DFT results

Ta2BaF12 [P1] by r²SCAN -> mean force-constant self-term for Ba 86 N/m, mean force-constant self-term for Ta 741 N/m, mean force-constant self-term for F 158 N/m
NdCsTe2 [R-3m] by r²SCAN+rVV10 -> mean force-constant self-term for Cs 28 N/m, mean force-constant self-term for Nd 90 N/m, mean force-constant self-term for Te 68 N/m